Calculations on a neutral gallium vacancy (site 1 of 3) in monoclinic Ag₂Ga₇Sr₃ in No. 12 (36-atom cell, μ_i = μ_i(pure element)) with PET-OMAD-S (machine-learned potential) yield a formation energy of 1.33 eV.

Calculations on a neutral Pt-on-Sn antisite in LuPtSn in P31m (27-atom cell, from the pure elements) with SOGGA11 (remark: doubtful: it includes the strain energy of another functional's geometry) yield a formation energy of 0.38 eV.

With PBEsol, we obtain for a neutral arsenic vacancy (site 3 of 3) in orthorhombic Al₇As₃P₃Sb in No. 44 (28-atom cell, μ_i = μ_i(pure element)) a formation energy of 3.69 eV.

With HSE06, we obtain for a neutral carbon vacancy in trigonal C₂In₃La₉ in No. 164 (28-atom cell, μ_i = μ_i(pure element)) (remark: doubtful: it includes the strain energy of another functional's geometry) a formation energy of 1.07 eV.

With r2SCAN, we obtain for a neutral interstitial hydrogen atom in trigonal GaSn₂Ti₆ in No. 157 (27-atom cell, μ_i = μ_i(pure element)) a formation energy of -0.68 eV.

With MACE-MPA-0 (machine-learned potential), we obtain for a neutral interstitial hydrogen atom in trigonal ordered Hf₀.₅Ti₀.₅Br₃ in No. 162 (24-atom cell, μ_i = μ_i(pure element)) (remark: doubtful: it includes the strain energy of another functional's geometry) a formation energy of 0.97 eV.

With PBEsol, we obtain for a neutral ruthenium vacancy in cubic FeRu₂Ta in No. 225 (32-atom cell, μ_i = μ_i(pure element)) a formation energy of 2.00 eV.

With PBEsol, we obtain for a neutral germanium vacancy in monoclinic ordered BaSn₀.₅Ge₀.₅ in No. 11 (32-atom cell, μ_i = μ_i(pure element)) a formation energy of 1.68 eV.

With MACE-MPA-0+D3(BJ) (machine-learned potential), we obtain for a neutral oxygen vacancy (next to 1 Cd and 3 Mg) in rhombohedral CdMgO₄Zn₂ in No. 160 (32-atom cell, μ_i = μ_i(pure element)) a formation energy of 5.32 eV.

With PET-OMat-S (machine-learned potential), we obtain for a neutral germanium vacancy (site 1 of 3) in monoclinic Ge₃Sb₂Se₂Te₄ in No. 8 (33-atom cell, μ_i = μ_i(pure element)) (remark: doubtful: it includes the strain energy of another functional's geometry) a formation energy of 0.37 eV.

With PBEsol, we obtain for a neutral niobium-on-iron antisite (site 1 of 4) in monoclinic Fe₈NbY₃ in No. 8 (36-atom cell, μ_i = μ_i(pure element)) a formation energy of 0.54 eV.

Calculations on a neutral Ge vacancy (site 2 of 5) in Ge5Si11 in P3m1 (64-atom cell, Si-rich) with LDA (remark: doubtful: it includes the strain energy of another functional's geometry) yield a formation energy of 2.88 eV.

With HSE06, we obtain for a neutral scandium vacancy (site 3 of 4) in monoclinic HfO₁₀Sc₄Ti in No. 8 (48-atom cell, μ_i = μ_i(pure element)) (remark: doubtful: it includes the strain energy of another functional's geometry) a formation energy of 15.60 eV.

With r2SCAN, we obtain for a neutral Y vacancy (next to 3 Se and 3 Te) in Y8PTe4Se3 in R-3m (32-atom cell, from the pure elements) a formation energy of 0.83 eV.

With PET-OMat-S+D3(BJ) (machine-learned potential), we obtain for a neutral nitrogen vacancy (next to 2 Ga and 2 In) in monoclinic AlGa₂In₃N₆ in No. 3 (24-atom cell, μ_i = μ_i(pure element)) a formation energy of 1.88 eV.

Calculations on a neutral carbon vacancy (site 3 of 3) in trigonal C₃Nb₂Ta₃Ti in No. 156 (36-atom cell, μ_i = μ_i(pure element)) with optB88-vdW (remark: doubtful: it includes the strain energy of another functional's geometry) yield a formation energy of 2.70 eV.

With r2SCAN, we obtain for a neutral Zr vacancy (site 2 of 3) in Hf3Zr3Ti2N8 in Cm (48-atom cell, from the pure elements) a formation energy of 2.22 eV.

With r2SCAN, we obtain for a neutral aluminum-on-antimony antisite (next to 1 Al and 3 Ga) in monoclinic Al₃As₆Ga₅Sb₂ in No. 6 (32-atom cell, μ_i = μ_i(pure element)) (remark: doubtful) a formation energy of 1.95 eV.

Calculations on a neutral silicon vacancy in monoclinic Pd₇Si₂Sr₃ in No. 12 (36-atom cell, μ_i = μ_i(pure element)) with PET-OMat-S (machine-learned potential) yield a formation energy of 1.45 eV.

With HSE06, we obtain for a neutral H interstitial in Sc6InN7 in R-3 (28-atom cell, from the pure elements) (remark: doubtful: it includes the strain energy of another functional's geometry) a formation energy of 1.66 eV.

With rMS-RPBEl, we obtain for a neutral N interstitial in Pt3In in C2/m (32-atom cell, Pt-rich) (remark: doubtful: it includes the strain energy of another functional's geometry) a formation energy of 3.27 eV.

With LDA, we obtain for a neutral phosphorus vacancy (site 2 of 4) in monoclinic Al₆AsP₄Sb in No. 6 (48-atom cell, μ_i = μ_i(pure element)) (remark: doubtful: it includes the strain energy of another functional's geometry) a formation energy of 4.29 eV.

With LDA, we obtain for a neutral iodine vacancy (site 2 of 3) in orthorhombic ordered K₀.₂Na₀.₈I in No. 71 (30-atom cell, μ_i = μ_i(pure element)) a formation energy of 4.13 eV.

With r2SCAN, we obtain for a neutral Te interstitial in BeZnSeTe in Pmm2 (32-atom cell, from the pure elements) a formation energy of 2.91 eV.